Simulation summary

1L SnS/NbS₂ interface by r2SCAN+rVV10 with HSE06 band edges (remark: this method failed a lab check: a barrier's change between two contacts, against spectra) => n-type Schottky barrier 1.89 eV, p-type Schottky barrier 0.244 eV
bixbyite Gd₂O₃(110)/tetragonal ZnSiAs₂(110) stack by r2SCAN+rVV10 => interfacial work of separation 1.68 J/m², minimum distance across the interface d_min 1.66 Å, interface dipole potential -2.93 eV
Pd(111) coating on ZnO(101̄0) by r2SCAN+rVV10 => separation between the metal and substrate slabs 2.10 Å
C49 ZrSi₂(001)/tetragonal HfH₂(101) stack by r2SCAN+rVV10 => interfacial work of separation 2.15 J/m², minimum distance across the interface d_min 2.11 Å, interfacial contact potential 0.536 eV
orthorhombic RuP₂(010)/hexagonal CuAlO₂(112̄0) stack, lattice match 3 by r2SCAN+rVV10 => interfacial work of separation 1.10 J/m², minimum distance across the interface d_min 2.37 Å, interface dipole potential 0.264 eV
β-AlₓIn₁₋ₓGaO₃ (x = 0.75)/β-(AlₓGa₁₋ₓ)₂O₃ (x = 0.125) interface, (2̄01) orientation, at the in-plane lattice constant of β-Ga₂O₃ by a dielectric-dependent hybrid+SOC => conduction band offset of β-Al₀.₂₅Ga₁.₇₅O₃ with respect to β-Al₀.₇₅In₀.₂₅GaO₃ -0.373 eV, calculated bandgap of β-Al₀.₇₅In₀.₂₅GaO₃ 5.53 eV, calculated bandgap of β-Al₀.₂₅Ga₁.₇₅O₃ 5.25 eV
rock-salt magnesium selenide in Fm3̄m by hybrid DFT (HSE06) => minimum direct CB1–CB2 splitting near the CBM (HSE06, up to 5 eV) 2.11 eV
tetragonal Nd₂O₂Te(101) on a cubic CaS(100) substrate by r2SCAN+rVV10 with HSE06 band edges (remark: 4f levels left out) => valence band offset of Nd₂O₂Te with respect to CaS 1.08 eV, conduction band offset of Nd₂O₂Te with respect to CaS -0.138 eV
SrₓPb₁₋ₓSnO₃ (x = 0.5)/SrSnO₃ interface, (001) orientation, at the in-plane lattice constant of Ba₀.₅Ca₀.₅HfO₃ by a dielectric-dependent hybrid+SOC => valence band offset of Sr₀.₅Pb₀.₅SnO₃ with respect to SrSnO₃ 1.03 eV, calculated bandgap of Sr₀.₅Pb₀.₅SnO₃ 3.24 eV, calculated bandgap of SrSnO₃ 4.13 eV
BeNaSb in P6₃/mmc by DFT (r2SCAN) => modulus of elasticity in shear 27 GPa, Young modulus 65 GPa
amorphous SiO2/HfO2 with an oxide layer of 50% Ge and 50% Po by DFT (r2SCAN) (remark: a learned potential made the glass) => thickness increment Δt 2.93 Å, (E − E_crystalline oxide) per cation 0.125 eV
cubic ScPt₃(110)/cubic La₂O₃(110) stack by r2SCAN+rVV10 => minimum distance across the interface d_min 1.99 Å, interface dipole potential 2.24 eV